HSE06 hybrid DFT gives a Si vacancy near the interface of SiO2 on 4H-SiC(11-20) (in 4H-SiC, 6.8 Å from interface 2, site coordinated by 4 C) (remark: one site in one model; the defect moves or rebonds away from this site; this method missed its lab check) an isotropic hyperfine constant a_iso for C1̄3 on the atom carrying the most spin, charge state +1 of 118.1 MHz.